Computed values

According to DFT-PBE, pyrite-type As₂Pd (remark: doubtful: it includes the strain energy of another functional's geometry) has an E_form of -0.30 eV atom⁻¹.